Calculated properties

When the V_Al–S complex in Al3Sc (space group Pm-3m, #221) (S coordination: 8 Al + 4 Sc) is calculated with r2SCAN meta-GGA, the nearest S–Al separation is 2.61 angstrom, the nearest S–Sc separation is 2.84 angstrom and the S–vacancy distance (vacancy on the nearest ideal Al site) is 0.56 angstrom.
When the defect pair of titanium and off-center sulfur, each replacing one aluminum atom, in Al (space group Fm-3m, #225) (108-site cell, d_pair = 4.29 Å, site-to-site distance 3.99 Å, no host neighbors in common, CN(S–Al) = 3) is calculated with r2SCAN meta-GGA, the nearest S–Al separation is 2.37 angstrom and the distance of the sulfur atom from its nominal lattice position is 0.68 angstrom.
We ran r2SCAN meta-GGA on interstitial S in CuAl2 (space group I4/mcm) (most stable site, S next to 4 Al) and found that its nearest S–Al separation is 2.27 angstrom and its distance from S to the nearest ideal Al lattice site is 1.81 angstrom.